{"compound": "orthorhombic potassium trifluoroargentate(II)", "space_group": "Pnma, No. 62", "method": "DFT (r2SCAN)", "computed bandgap energy [eV]": 0.26}
{"compound": "Tb(NO3)3", "space_group": "P21/c", "method": "hybrid DFT (HSE06)", "remark": "4f levels left out", "computed bandgap energy [eV]": 5.35}
{"compound": "trigonal rubidium thallium vanadium oxide Rb₃TlV₂O₈", "space_group": "P-3m1, No. 164", "method": "hybrid DFT (HSE06)", "computed bandgap energy [eV]": 4.06}
{"compound": "monoclinic titanium vanadium telluride Ti₂VTe₆", "space_group": "C2/m, No. 12", "method": "hybrid DFT (HSE06)", "computed bandgap energy [eV]": 0.00}